Simulation summary

| crystal | space group | case | functional | result | experiment |
|---|---|---|---|---|---|
| L12 Au3Cu | - | (110)-oriented surface, CuAu termination above 2 Au and, on the other side, 2 Au termination above CuAu | r2SCAN | avg. surface energy γs 1.19 J/m²; average tensile surface stress (τ11 + τ22)/2 1.3 N/m | - |
| Al5Ba5Si | P-6m2 | (10-10)-oriented surface, half a plane of Ba termination above 2 Al and, on the other side, half a plane of Ba termination above Al | r2SCAN | avg. surface energy γs 0.65 J/m²; average tensile surface stress (τ11 + τ22)/2 0.5 N/m | - |
| CdHgSeS | R3m | (01-18)-oriented surface, CdHgSeS termination above CdHgSeS | r2SCAN+rVV10 | avg. surface energy γs 0.40 J/m²; average tensile surface stress (τ11 + τ22)/2 0.3 N/m | - |
| Th3Si2 | P4/mbm | (110)-oriented surface, Th termination above 2 Th and, on the other side, Si termination above Th2Si2 | r2SCAN | avg. surface energy γs 1.50 J/m²; average tensile surface stress (τ11 + τ22)/2 1.5 N/m | - |
| TiZr3O8 | I-42m | (101)-oriented surface, O termination above Zr | r2SCAN | avg. surface energy γs 1.49 J/m²; occupied surface-state energy relative to the VBM 0.13 eV; energy separation of unfilled surface states below the conduction-band bottom 0.22 eV; average tensile surface stress (τ11 + τ22)/2 1.4 N/m | - |
| InCuPr | P-62m | (0001)-oriented surface, Pr3Cu termination above Cu2In3 and, on the other side, Cu2In3 termination above Pr3Cu | r2SCAN | avg. surface energy γs 1.23 J/m²; average tensile surface stress (τ11 + τ22)/2 0.8 N/m | - |
| CoSb2O6 | P42/mnm | (001) surface, ending in SbO2 over SbO2 and, on the other side, ending in CoO2 over SbO2 | r2SCAN+U | avg. surface energy γs 2.01 J/m²; energy separation of unfilled surface states below the conduction-band bottom 0.79 eV; average tensile surface stress (τ11 + τ22)/2 1.9 N/m | - |
| ZrHfSbP | P6_3mc | (0001)-oriented surface, Zr termination above P and, on the other side, Sb termination above Hf | r2SCAN | avg. surface energy γs 2.03 J/m²; average tensile surface stress (τ11 + τ22)/2 3.6 N/m | - |
| Rh2YGe2 | I4/mmm | (001)-oriented surface, Y termination above Ge and, on the other side, Ge termination above 2 Rh | r2SCAN | avg. surface energy γs 1.29 J/m²; average tensile surface stress (τ11 + τ22)/2 -0.1 N/m | - |
| MgIr4ZnGa2 | P4/mmm | (100) surface, ending in MgIr2Ga over Ir2ZnGa and, on the other side, ending in Ir2ZnGa over MgIr2Ga | r2SCAN | avg. surface energy γs 2.04 J/m²; average tensile surface stress (τ11 + τ22)/2 3.7 N/m | - |
| AgAl5S8 | F-43m | (311) surface, ending in Al over 2 S and, on the other side, ending in S over S, Al and 2 Al | r2SCAN | avg. surface energy γs 0.49 J/m²; average tensile surface stress (τ11 + τ22)/2 0.5 N/m | - |
| TlAuNa4 | Fmmm | (010)-oriented surface, half a plane of Na termination above 2 Au and, on the other side, half a plane of Na termination above Na2Tl2 | r2SCAN | avg. surface energy γs 0.37 J/m²; average tensile surface stress (τ11 + τ22)/2 0.3 N/m | - |
| TaNb5 | Cmmm | (001) surface, ending in 3 Nb over TaNb2 and, on the other side, ending in TaNb2 over 3 Nb | r2SCAN | avg. surface energy γs 2.28 J/m²; average tensile surface stress (τ11 + τ22)/2 2.7 N/m | - |
| stillwellite-type BaBAsO5 | - | (11-20)-oriented surface, half a plane of O termination above BaAs (out of BaBAs), 2 O and 2 B and, on the other side, 2 O termination above 2 O, Ba2As2, 2 O, B (out of BaBAs), O, 2 O, half a plane of O and 2 B | r2SCAN | avg. surface energy γs 0.62 J/m²; occupied surface-state energy relative to the VBM 0.30 eV; average tensile surface stress (τ11 + τ22)/2 0.9 N/m | - |
| La3NbO7 | Cmcm | (001) surface, ending in La2O3 over 2 O and, on the other side, ending in 2 O over LaNb | r2SCAN | avg. surface energy γs 1.14 J/m²; occupied surface-state energy relative to the VBM 0.47 eV; average tensile surface stress (τ11 + τ22)/2 -0.3 N/m | - |
| rhombohedral moly disulfide | - | (0001)-oriented surface, S termination above Mo | r2SCAN+rVV10 | avg. surface energy γs 0.19 J/m²; E_cleav 23.9 meV/Å^2; average tensile surface stress (τ11 + τ22)/2 0.1 N/m | - |
| InCdSbS | R3m | (10-11)-oriented surface, half a plane of Cd termination above Sb and, on the other side, half a plane of Cd termination above S | r2SCAN+rVV10 | avg. surface energy γs 0.68 J/m²; average tensile surface stress (τ11 + τ22)/2 -0.3 N/m | - |
| 9R copper | - | (01-12)-oriented surface, Cu termination above Cu and Cu and, on the other side, Cu termination above Cu | r2SCAN | avg. surface energy γs 1.75 J/m²; average tensile surface stress (τ11 + τ22)/2 1.3 N/m | Cu (Fm-3m): mean surface energy 1.65 J/m² (solid-vapour) |
| Ca3N2 (tricalcium dinitride) | Ia-3 | (110)-oriented surface, Ca2N termination above Ca2N2 and, on the other side, N termination above 3 Ca | r2SCAN | avg. surface energy γs 0.99 J/m²; occupied surface-state energy relative to the VBM 0.24 eV; energy separation of unfilled surface states below the conduction-band bottom 0.47 eV; average tensile surface stress (τ11 + τ22)/2 0.7 N/m | - |
| P2Se2O9 | Cc | (130) surface, ending in 2 O over O and PO and, on the other side, ending in O over 2 O | r2SCAN | avg. surface energy γs 0.39 J/m²; average tensile surface stress (τ11 + τ22)/2 0.2 N/m | - |
| GaAg3La2 | Pmm2 | (111)-oriented surface, 2 Ag termination above 2 La and, on the other side, AgGa termination above 2 La | r2SCAN | avg. surface energy γs 0.82 J/m²; average tensile surface stress (τ11 + τ22)/2 0.8 N/m | - |
| Al12Si | Im-3 | (100)-oriented surface, 4 Al termination above 4 Al and, on the other side, Al4Si termination above 4 Al | r2SCAN | avg. surface energy γs 0.90 J/m²; average tensile surface stress (τ11 + τ22)/2 1.2 N/m | - |
| InNi2Er2 | Cmmm | (001)-oriented surface, 2 Er termination above Ni2In and, on the other side, Ni2In termination above 2 Er | r2SCAN | avg. surface energy γs 1.56 J/m²; average tensile surface stress (τ11 + τ22)/2 1.2 N/m | - |
| Zr8C2N | C2/m | (110) surface, ending in N over Zr and, on the other side, ending in Zr over Zr and Zr | r2SCAN | avg. surface energy γs 2.14 J/m²; average tensile surface stress (τ11 + τ22)/2 1.9 N/m | - |